DFT results

the reaction SiH4* → SiH3* + H* on Mo(321) | harmonic transition-state theory on RPBE//rev-vdW-DF2 (remark: the path may rise further; it probably has a faster way to split; only an estimate, as no saddle converged; a reactant or product has no intact minimum) | 300 °C reverse rate constant per site at unit coverages, log10(k/s⁻¹): 3.8
the reaction CH3CH2C* → CH3CHC* + H* on Si-terminated tetragonal MoSi2(112) | harmonic transition-state theory on optB88-vdW//rev-vdW-DF2 (remark: the same calculation in rev-vdW-DF2 missed its lab check on barriers; the surface itself rearranges) | 300 °C reverse rate constant per site at unit coverages, log10(k/s⁻¹): 4.6